DFT results

Task: estimate the r²SCAN result for MgV$_4$Co$_5$ (space group P4/mmm, #123) (remark: doubtful: two programs disagree under PBEsol).
Answer: refractive index at 589 nm 4.755, extinction coefficient at 589 nm 3.211, refractive index at 193 nm 1.014 and extinction coefficient at 193 nm 2.190

Q: What does WC give for Zn2Sb2O7 (space group C2/m) (+2.4% uniaxial strain along [001])?
A: The calculated band gap is 1.72 eV.